Al(CH₃CH(CH₂)CH₃)Cl₂ fragment on the aluminum/Rh-terminated RhAl(110) surface by rev-vdW-DF2 → longest Al-Cl bond length within the adsorbate 2.33 Å
Al(CH₃CH(CH₂)CH₃)Cl₂ fragment on the aluminum/Ir-terminated IrAl(110) surface by rev-vdW-DF2 → longest Al-Cl bond length within the adsorbate 2.34 Å
Al(C₂H₅)Cl₂ adsorbed on the Al/Co-terminated CoAl(110) surface by rev-vdW-DF2 (remark: some starts fell apart, so it may be short-lived) → longest Al-Cl bond length within the adsorbate 2.37 Å
surface-bound Al(N(CH₃)₂)Cl₂ on the (110) facet of gamma-phase TiAl terminated by aluminum atoms by rev-vdW-DF2 → longest Al-Cl bond length within the adsorbate 2.38 Å